Calculations on titanium nitride in Fm-3m (in compression along [111], other stresses relaxed) with r²SCAN yield a Ti-N bond length (most elongated or least shortened bond) under a compressive strain of 0% of 2.116 Å, a Ti-N bond length (most elongated or least shortened bond) under a compressive strain of 0.8% of 2.113 Å, a Ti-N bond length (most elongated or least shortened bond) under a compressive strain of 2% of 2.109 Å, a Ti-N bond length (most elongated or least shortened bond) under a compressive strain of 4% of 2.103 Å, a Ti-N bond length (most elongated or least shortened bond) under a compressive strain of 6% of 2.098 Å and a Ti-N bond length (most elongated or least shortened bond) under a compressive strain of 8% of 2.094 Å.